1. Ga2Te5 in I4/m, Pt substituting for Te (4-fold site), 1 in 20: r2SCAN+rVV10 substitutional energy -0.21 eV
2. orthorhombic In2Ga6AsP3Sb4 in No. 42: PET-OMat-S (machine-learned potential) compression modulus 52 GPa
3. orthorhombic CaNiSi2(001) slab in No. 63, 5.8 Å film: GGA-PBEsol work function φ 4.06 eV
4. monoclinic SrCa2In2As4 in No. 12: r²SCAN volume per atom 29.2 A^3/atom
5. monoclinic TaAs2 in No. 12, substitutional zirconium on the tantalum site, 16.7% Zr: HSE06 calculated ε(lowest unoccupied) − ε(highest occupied) 0.000 eV
6. hexagonal ordered Sn0.5Ge0.25Si0.25 in No. 186: LDA density of states within about 0.4 eV of the Fermi energy 0.234 states/eV per atom
7. monoclinic La4PdPSeS in No. 10: MS1 density of states within about 0.4 eV of the Fermi energy 0.653 states/eV per atom, mixing enthalpy with respect to P2/m La4PdPS2 and P2/m La4PdPSe2 3.134 meV/atom
8. tetragonal TiVAl2(110) slab in No. 123, 3.8 Å film: r²SCAN avg. NN distance r_NN 2.623 Å, slab thickness between the outermost nuclei 1.960 Å, shortest nearest-neighbor distance 2.497 Å